compound	space group	functional	remark	energy of mixing from V3Si and Cr3Si in the Pm-3n structure [meV/atom]
V3Cr3Si2	R32	LDA	doubtful: it includes the strain energy of another functional's geometry	-59.02